DFT results

According to r2SCAN, a Nb3S4(21-30) slab [P63/m] (S termination above Nb, S, half a layer of S, S, Nb and Nb and, on the other side, Nb termination above half a layer of S, 2 S, Nb, Nb, S and Nb) has a γ_avg of 0.93 J m⁻² and a mean tensile surface stress τ (in-plane average) of 0.6 N/m. According to r2SCAN, a Ta2ZnO6(110) slab [Imm2] (half a layer of O termination above O and Ta, from the bulk band edges) has an ionization potential (IP) of 7.62 eV. At the r2SCAN with HSE06 band edges level, Al on the Zn site (Al(Zn)) in zinc-blende ZnO (in the growth that favours it most) (remark: further charges may be stable) shows a defect formation energy with EF halfway between the VBM and CBM of -1.03 eV. At the r2SCAN with HSE06 band edges level, Al on the Si site (Al(Si)) in orthorhombic Ca2Si (in the growth that favours it most) shows a charge-state 0 formation energy (EF at the VB maximum) of 0.63 eV and a charge-state -1 formation energy (EF at the VB maximum) of 0.90 eV. At the r2SCAN with HSE06 band edges level, Ag on the Cu site (Ag(Cu)) in Cu2O [Pn-3m] (in the growth that favours it most) shows a defect formation energy with EF halfway between the VBM and CBM of 0.52 eV. According to HSE06, a missing Li atom (v(Li)) in Nb3LiO8 [Cmcm] has a (1-/3+) defect level above the top of the valence band of 1.08 eV and a (1-/3+) defect level below the bottom of the conduction band of 3.07 eV. According to HSE06, N on the O site (N(O)) in monoclinic ZrO2 has a metastable (0/1+) defect level above the top of the valence band of 1.98 eV, a metastable (0/1+) defect level below the bottom of the conduction band of 3.22 eV, a metastable (1-/0) defect level above the top of the valence band of 1.52 eV and a metastable (1-/0) defect level below the bottom of the conduction band of 3.69 eV. According to r2SCAN with HSE06 band edges, Sm on the Bi site (Sm(Bi)) in BiAgSCl2 [Cmcm] (in the growth that favours it most) has a defect formation energy with EF halfway between the VBM and CBM of 0.48 eV. According to HSE06, a pair made of O on the As site and Ga on the As site (O(As)–Ga(As)) in zinc-blende GaAs (remark: the host may rearrange around O_As(-1)) has an E_bind for n-type limit, EF = Ec (energy cost of separating the pair) of 0.10 eV. At the r2SCAN with HSE06 band edges level, S on the O site (S(O)) in Dy2OS2 [Pnma] (remark: further charges may be stable; 4f levels left out) shows a (0/2+) defect level above the top of the valence band of 0.99 eV and a (0/2+) defect level below the bottom of the conduction band of 2.13 eV. According to HSE06, a NiMg3O4(310) slab [Pm-3m] (Mg2O2 termination above MgNiO2, from the bulk band edges) has an ionization potential (IP) of 5.81 eV. At the r2SCAN level, a BeZnGe2N4(110) slab [I-4] (ZnGeN2 termination above N, from the bulk band edges) shows an ionization potential (IP) of 5.99 eV.